Simulation summary

Within PBEsol, rock-salt niobium monocarbide in Fm-3m, No. 225 is found to have a density of states within about 0.2 eV of the Fermi energy of 0.359 states/eV per atom and an average Fermi velocity of 8.190 10⁵ m/s.
Within r²SCAN+SOC, TaWMo4 in Cmmm, No. 65 is found to have a density of states within about 0.2 eV of the Fermi energy of 0.449 states/eV per atom.
Ti2Mo in I4/mmm, No. 139 was studied in OFR2, where its density of states within about 0.2 eV of the Fermi energy equals 1.618 states/eV per atom and its average Fermi velocity equals 2.614 10⁵ m/s.
Within PBEsol+SOC, GdTaSbO in P4/nmm, No. 129 is found to have a density of states within about 0.2 eV of the Fermi energy of 0.536 states/eV per atom, a max. atomic spin moment ms of 6.716 μ_B and a largest magnitude of the atomic orbital moment μL of 0.031 μ_B.